{"formula": "O vacancy decorated with NH near the interface of amorphous HfO2 on amorphous In2O3", "case": "2.0 Å deep in a-HfO2, measured from interface 1", "xc": "DFT-r2SCAN", "remark": "one site in one model; a metastable level in HSE06; the passivant doesn't stay bonded at the defect; the defect moves or rebonds away from this site; a nearby site is lower; a lower state of another sort isn't counted; includes a wider rearrangement of the stack; the same calculation in HSE06 missed its lab check", "+6/+5 trap level above the valence band edge of amorphous In2O3 [eV]": 0.58}